Simulation summary

crystal, space group, theory, remark, energy of formation [eV per atom]
ScSbV2O8, #3, LAK, doubtful: it includes the strain energy of another functional's geometry, -2.6